Calculated properties

With r²SCAN+rVV10, we obtain for the P21/c monoclinic phase of Hf0.5Zr0.5O2 with Sr dopants on 3.12% of cation sites and W co-dopants on 3.12% (stress-free, one quasi-random Hf15Zr15SrWO64 cell) (remark: not checked against measurements) a smallest pseudocubic lattice constant of 5.121 Å, a middle pseudocubic lattice parameter of 5.220 Å and a longest pseudocubic lattice constant of 5.267 Å. Calculations on Pr-doped tetragonal (P42/nmc) Hf0.5Zr0.5O2 with Pr on 12.5% of cation sites and compensating vacancies on 3.12% of O sites (stress-free, one quasi-random Hf14Zr14Pr4O62 cell) with HSE06 (remark: not checked against measurements) yield a smallest pseudocubic lattice constant of 5.139 Å, a middle pseudocubic lattice parameter of 5.143 Å and a longest pseudocubic lattice constant of 5.187 Å. With r²SCAN, we obtain for the antipolar Pbca phase of Hf0.5Zr0.5O2 with Ba substituted on 3.12% of the cation sites and 1.56% of the O sites vacant for charge compensation (clamped to the polar phase's (111) plane at +1% biaxial strain, in its own lowest orientation, one quasi-random Zr16Hf15BaO63 cell) (remark: not checked against measurements) a smallest pseudocubic lattice constant of 5.069 Å, a middle pseudocubic lattice parameter of 5.133 Å and a longest pseudocubic lattice constant of 5.301 Å. With HSE06, we obtain for Tb-doped monoclinic ZrO2 (P21/c) with Tb on 18.8% of cation sites and charge-compensating vacancies on 4.69% of O sites (stress-free, one quasi-random Zr26Tb6O61 cell) (remark: not checked against measurements) a smallest pseudocubic lattice constant of 5.224 Å, a middle pseudocubic lattice parameter of 5.237 Å and a longest pseudocubic lattice constant of 5.362 Å. With r²SCAN, we obtain for the non-polar Pbcn phase of HfO2 with 6.25% of the cations replaced by Ti (clamped to the polar phase's (001) plane at +2% biaxial strain, in its own lowest orientation, one quasi-random Hf30Ti2O64 cell) (remark: not checked against measurements) a smallest pseudocubic lattice constant of 5.111 Å, a middle pseudocubic lattice parameter of 5.347 Å and a longest pseudocubic lattice constant of 5.523 Å. With LDA, we obtain for the antipolar Pbca phase of Hf0.5Zr0.5O2 with Ca substituted on 6.25% of the cation sites and 3.12% of the O sites vacant for charge compensation (clamped to the polar phase's (001) plane at 0% biaxial strain, in its own lowest orientation, one quasi-random Hf15Zr15Ca2O62 cell) (remark: not checked against measurements) a smallest pseudocubic lattice constant of 5.002 Å, a middle pseudocubic lattice parameter of 5.044 Å and a longest pseudocubic lattice constant of 5.201 Å. With r²SCAN, we obtain for antipolar orthorhombic (Pbca) Hf0.5Zr0.5O2 doped with 12.5 cat.% Ti (clamped to the polar phase's (111) plane at +2% biaxial strain, in its own lowest orientation, one quasi-random Hf14Zr14Ti4O64 cell) (remark: not checked against measurements) a smallest pseudocubic lattice constant of 5.035 Å, a middle pseudocubic lattice parameter of 5.091 Å and a longest pseudocubic lattice constant of 5.275 Å. Calculations on the P21/c monoclinic phase of ZrO2 with La dopants on 12.5% of cation sites and W co-dopants on 6.25% (stress-free, one quasi-random Zr26La4W2O64 cell) with r²SCAN+rVV10 (remark: not checked against measurements; the monoclinic phase is strongly distorted) yield a smallest pseudocubic lattice constant of 5.173 Å, a middle pseudocubic lattice parameter of 5.221 Å and a longest pseudocubic lattice constant of 5.466 Å.